DFT results

- Si40C44H60 model of a-SiC:H at 42 at% H, reaction Si-C + H2O → Si-OH + H-C of one molecule with one Si-C bond, for cleavage of one typical Si–C bond of length 1.86 Å, Si center bound to 1 H and 3 C, departing C bound to 4 Si, angles at C of 95°, 104° and 109° to the bond: PBE0-D3(BJ) on r2SCAN+rVV10 geometries (remark: the glass is a bond-switching model) calculated gap of the cell at Γ (before the molecule comes) 4.47 eV, calculated gap of the cell at Γ (with the molecule beside it, before it reacts) 4.46 eV, calculated gap of the cell at Γ (at the transition state) 4.43 eV, calculated gap of the cell at Γ (in the product) 4.47 eV